Computed values

amorphous In-Ga-Zn-O (In:Ga:Zn = 2:3:1), O atom (bonded to 1 In, 2 Ga and 1 Zn; 2.90 Å from the defect) at interstitial H (charge -1; as H on metal; nearest metals In at 1.8 Å, In at 2.1 Å, Ga at 2.7 Å, Ga at 2.8 Å and In at 3.2 Å); r2SCAN meta-GGA (remark: such values missed their lab check; a learned potential made the glass; the structure isn't a minimum in HSE06; usually not the lowest form at this charge; includes a lasting rearrangement of the glass; the sign means little, as η is near 1); electric quadrupole coupling constant C_Q of the O-17 nucleus -2.61 MHz; electric field gradient asymmetry parameter 0.93
surface-hydroxylated bixbyite-structured In<sub>2</sub>O<sub>3</sub>(111) bearing 3.4 bridge-bonded OH per nm², In atom (in CH4InO; bonded to O and C, and to 2 O of the surface) of the adsorbed product of the step O-InMe2* + H2O → O-InMe(OH)* + CH4 (earlier: InMe3 binds at O-H and loses Me as CH4), surface concentration Γ = 0.56 nm⁻²; HSE06 ΔSCF on r²SCAN+rVV10 geometries (remark: its lab check passed, but had no case like this; its calibration, in a metal, may not carry over; the product may have lower forms); In 3d5/2 BE (vs. E<sub>vac</sub> of the adsorbate-free surface, one-point calibration to experiment) 449.28 eV
Si–Ge bond oxidation by aqueous H<sub>2</sub>O<sub>2</sub>/HF in the SiH(OH)<sub>2</sub>-GeH<sub>3</sub> cluster model of SiGe, 3 extra waters included explicitly, relative to the preassociated etchant at 1 M, multistep oxidation path; ωB97M-V/SMD//B3LYP-D4 (remark: this method missed its lab check; the change with temperature is unreliable; ωB97M-V's barriers for Ge and SiGe are far above those from measured etch rates); largest free energy barrier at 80 °C measured from the reactants or any preceding minimum 94.5 kJ mol⁻¹; base-10 logarithm of the per-bond Eyring rate in s⁻¹ at 80 °C and a pre-associated etchant concentration of 1 mol L⁻¹ -1.1
gas-phase silylation TS for RuF5 + SiHCl3 → Ru(SiCl3)F4 + HF, quartet pathway; ωB97X-D3(BJ); interatomic distance R(H-F) of the incipient bond 1.28 Å; H–F Mayer bond order (forming bond) 0.31
reaction of OH⁻(aq) with the low-k SiOCH model cluster Si(OH)<sub>3</sub>-CH<sub>3</sub> that cleaves the Si–C bond, no explicit water beyond the model, etchant concentration 1 mol·L⁻¹, associative mechanism; PBE0-D3(BJ)/SMD//B3LYP-D4 (remark: this method missed its lab check; B3LYP-D4 and ωB97M-V disagree, so the saddle may be misplaced; with so few waters the barrier may be far off); largest free energy barrier at 25 °C measured from the reactants or any preceding minimum 114.8 kJ mol⁻¹; base-10 logarithm of the per-bond Eyring rate in s⁻¹ at 25 °C and an etchant concentration of 1 mol L⁻¹ -7.3
Ru(tmm)(CO)3 adsorbed on Al-terminated RuAl(100) precovered with 16.1 H per nm², 1.61 nm² cell, tmm: trimethylenemethane; optB88-vdW//rev-vdW-DF2 (remark: the same calculation in rev-vdW-DF2 missed its lab check on clean surfaces); adsorption energy E<sub>ads</sub> (negative = bound) -2.18 eV; ΔE<sub>ads</sub> relative to the clean surface (positive = weaker adsorption) -0.47 eV
amorphous Ga-Zn oxide (Ga:Zn = 1:1), Zn atom (bonded to 4 O; 3.51 Å from the defect) at interstitial H (charge -1; as H on metal; nearest metals Ga at 1.6 Å, Zn at 2.2 Å, Ga at 2.5 Å, Zn at 2.9 Å and Zn at 3.0 Å); r2SCAN meta-GGA (remark: such values missed their lab check; a learned potential made the glass; usually not the lowest form at this charge); ⁶⁷Zn quadrupolar coupling constant C_Q -29.6 MHz; electric field gradient asymmetry parameter 0.88
wurtzite aluminium nitride, selenium-on-nitrogen substitution, charge 0, spin 1/2, about Cs symmetry, nucleus: Al with 3 N at 1.88 to 1.89 Å, 1 Se at 2.36 Å and 2 Al at 2.62 to 2.64 Å, with the most spin; r²SCAN on HSE06 geometries (remark: rough, as it's sensitive to the k-mesh); e²qQ/h of ²⁷Al 3.46 MHz
Si<sub>2</sub>H<sub>6</sub>* → 2SiH<sub>3</sub>* step on Si-terminated NbSi<sub>2</sub>(10-12) + 6.5 Br/nm², 1.53 nm² surface supercell; harmonic transition-state theory on RPBE//rev-vdW-DF2 (remark: the surface itself rearranges; an adsorbed state may be short-lived; the layer rearranges into a higher form than its reference, and a lower one may exist; only an estimate, as no saddle converged; the reactant is unbound in this method, so this means little); log10 of the forward rate constant in s⁻¹ at 200 °C -15.1; log10 of the forward rate constant in s⁻¹ at 300 °C -10.7; log10 of the forward rate constant in s⁻¹ at 400 °C -7.5
ruthenium metal in P6<sub>3</sub>/mmc, hexagonal, B_i-N_i defect pair, 96-site supercell, B–N distance 4.30 Å, no shared host neighbors, B coordinated by 6 Ru and N by 6 Ru; PBEsol on rescaled r²SCAN geometries (remark: not checked against measurements; may not be converged with the cell's size; may not be converged with the k-mesh); E<sub>bind</sub> (> 0 attractive, < 0 repulsive) 0.024 eV
near-interface V_N, SiO<sub>2</sub> on the polar faces of Al<sub>0.25</sub>Ga<sub>0.75</sub>N, 5.8 Å deep in Al<sub>0.25</sub>Ga<sub>0.75</sub>N from interface 2, the N-polar (000-1) face of Al<sub>0.25</sub>Ga<sub>0.75</sub>N in contact with SiO<sub>2</sub>, coordinated by 2 Al and 2 Ga; HSE06 hybrid DFT (remark: one site in one model; includes a wider rearrangement of the stack; this method missed its lab check); (0/-1) charge transition level above the VBM of amorphous SiO<sub>2</sub> 4.45 eV; trap depth below the conduction band of amorphous SiO<sub>2</sub>, 0/-1 transition 3.02 eV
fluorinated wurtzite ZnO(0001), with 5.6 bridging F per nm², Cl atom (bonded to 3 Zn of the surface) of reacted SiMe3Cl (split into C3H9FSi (with F from the slab, with no bond to the surface) and Cl (on Zn)), surface concentration Γ = 0.92 nm⁻²; r²SCAN ΔSCF on r²SCAN+rVV10 geometries (remark: not checked against measurements; the slab has an unscreened polarization field; other products may be lower); shift in chlorine 2p3/2 binding energy from that of chlorine bonded to silicon in trimethylchlorosilane (TMCS) vapor -1.02 eV; initial-state part of the Cl 2p3/2 shift (relative to Cl bonded to Si in gaseous SiMe3Cl) 0.85 eV; final-state (screening) part of the Cl 2p3/2 shift (relative to Cl bonded to Si in gaseous SiMe3Cl) -1.87 eV
m-ZrO<sub>2</sub>(-111) fluorinated to 18.0 F per nm², ligand transfer F* + In(CH3)3 → CH3* + InF(CH3)2, which hands CH3 to a top Zr atom (originally bonded to 5 F and 3 O), surface unit cell of 1.33 nm²; RPBE//r²SCAN+rVV10 (remark: not checked against measurements; the starting site has a lower form; the surface is metastable, as it has a lower form); E<sub>ads</sub> before reaction (negative = bound) 0.31 eV; net reaction energy including product desorption, relative to the separated reactants 1.09 eV; ΔE<sub>rxn</sub> (separated reactants → adsorbed products, before desorption) 0.72 eV; energy to desorb the gaseous product 0.37 eV
(0001)-oriented wurtzite-type Al<sub>0.67</sub>Sc<sub>0.33</sub>N between Ru(0001) electrodes at zero bias, 8 cation planes thick, ordered alloy with zigzag chains of the rarer cation, hcp Ru strained to fit the film, abrupt single-domain model, with 2/3 N added for each outermost cation at its top interface, polarized away from the top interface, planes counted from the interface that the polarization points away from; r²SCAN+rVV10 (remark: not checked against measurements); N(E<sub>F</sub>) in cation plane 7 0.014 per eV per cation; N(E<sub>F</sub>) in cation plane 8 0.052 per eV per cation
the aqueous cleavage of the Ga-O bond of GaCl2(H2O)-OGa(OH)2(H2O) (a cluster model of Ga2O3) by acid hydrolysis with H3O⁺, 3 further explicit waters, etchant at 1 mol/L, hydrolysis; ωB97M-V/C-PCM//B3LYP-D4 (remark: this method missed its lab check; the metal has fewer neighbors than in many solids, so may react far more easily than its film; the metal may hold too few waters; ωB97M-V's barriers on metals are below measured ones; forms with a further bridge, which can be much lower, were left out); largest free energy barrier at 25 °C measured from the reactants or any preceding minimum 20.9 kJ mol⁻¹; base-10 logarithm of the per-bond Eyring rate in s⁻¹ at 25 °C and an etchant concentration of 1 mol L⁻¹ 9.1
interstitial O near the interface of amorphous HfO2 on monolayer MoS2, 0.1 Å into the monolayer MoS2 from interface 2, bonded to 3 Hf at charge +2, bonded to 3 Hf at charge -2; HSE06+D3(BJ) (remark: one site in one model; the defect moves or rebonds away from this site); integrated spin density in charge state 0 0.00 Bohr magnetons; O–Hf bond length, the shortest bond of the O atom, in charge state 0 2.090 Å; IAO partial charge on O (charge state 0) -0.79 e